Calculated properties

With PBE0-D3(BJ)/SMD//B3LYP-D4, we obtain for the aqueous cleavage of the Sn-O bond of Sn(CH3)(OH)2-OSn(OH)2CH3 (a cluster model of a tin-oxo resist) by acetic acid (pathway other than the lowest located, new ligand first coordinates at the metal center, 3 additional waters treated explicitly, 1 molar etchant) (remark: this method missed its lab check; rough, as a constrained structure stands in for a saddle; the metal has fewer neighbors than in many solids, so may react far more easily than its film; the metal may hold too few waters; ωB97M-V's barriers on metals are below measured ones; forms with a further bridge, which can be much lower, were left out) a Gibbs energy barrier at 25 °C (largest rise from the reactants or any minimum reached first) of 28.9 kJ/mol.

Calculations on the splitting of the Nb–N bond of NbO(OH)2-NHNbO(OH)2 (a molecular model of the oxidised surface of niobium nitride) on reaction with H3PO4 in water (1 M etchant, 3 more waters treated explicitly, bond from the metal to the incoming group forms first) with ωB97M-V/SMD//B3LYP-D4 (remark: this method missed its lab check; another path, with a much lower barrier, may be taken instead; the metal has fewer neighbors than in many solids, so may react far more easily than its film; the metal may hold too few waters; ωB97M-V's barriers on metals are below measured ones; forms with a further bridge, which can be much lower, were left out) yield a Gibbs energy barrier at 25 °C (largest rise from the reactants or any minimum reached first) of 18.3 kJ/mol and a log10 of the Eyring rate per bond in s⁻¹ (25 °C, 1 mol/L of etchant) of 9.6.